We ran PET-MAD-S 1.6 (machine-learned potential) on LuB₂C₂ in I4/mcm, tetragonal and found that its bulk modulus is 164 GPa.
We ran DFT-PBEsol on HfNb₂C₂N in P3m1, trigonal and found that its bulk modulus is 295 GPa.
When K2MgZnAs2 in P-4m2 is calculated with PET-OMAD-S (machine-learned potential), the bulk modulus is 29 GPa.
We ran DFT (LDA) on MgHfIrRh in F-43m and found that its bulk modulus is 202 GPa.
We ran DFT-PBEsol on HfZrGe in P4/nmm, tetragonal and found that its bulk modulus is 128 GPa.
We ran hybrid DFT (HSE06) on Al₂S₂Te in I4₁md, tetragonal and found that its bulk modulus is 29 GPa.
We ran DFT-PBEsol on InB₃Sb₂As₂ in Amm2, orthorhombic and found that its bulk modulus is 81 GPa.
When W₅Ti₃ in Pm, monoclinic is calculated with DFT-PBEsol, the bulk modulus is 233 GPa.
When ScRh₂Ag in P4/mmm, tetragonal is calculated with DFT-PBEsol, the bulk modulus is 174 GPa.
When Ba2AgCuAl6 in R-3m is calculated with DFT-PBEsol, the bulk modulus is 56 GPa.
When ScLa₂Ga₃ in P4/mmm, tetragonal is calculated with PET-OMat-S (machine-learned potential), the bulk modulus is 58 GPa.
When Ti₂Ni₅Pd in I4/mmm, tetragonal is calculated with EAM (force field), the bulk modulus is 125 GPa.
We ran DFT-PBEsol on TaVCN in Imm2, orthorhombic and found that its bulk modulus is 325 GPa.
When Ga2AlPSb2 in Imm2 is calculated with DFT-PBEsol, the bulk modulus is 62 GPa.
We ran PET-MAD-S 1.6 (machine-learned potential) on ZrTa₂TiB₄ in Pmm2, orthorhombic and found that its bulk modulus is 210 GPa.
When CaAg₃Ga in I4mm, tetragonal is calculated with DFT (r2SCAN), the bulk modulus is 66 GPa.